Within hybrid DFT (HSE06), a neutral W vacancy (next to 2 Ta and 6 W) in W8Ta (I4/mmm) (27-atom supercell) (remark: doubtful) is found to have a density of states within about 0.4 eV of the Fermi level of 0.420 states/eV per atom.
BiPt2Se3 (R-3m) was studied in DFT (r2SCAN), where its density of states within about 0.4 eV of the Fermi level equals 0.427 states/eV per atom.
Within DFT (r2SCAN), PdPtRhNb (I-4m2) is found to have a density of states within about 0.4 eV of the Fermi level of 0.637 states/eV per atom.
As substituting for Sb in Cu3SbSe4 (I-42m) (1 in 4) was studied in DFT (LDA), where its density of states within about 0.4 eV of the Fermi level equals 0.380 states/eV per atom.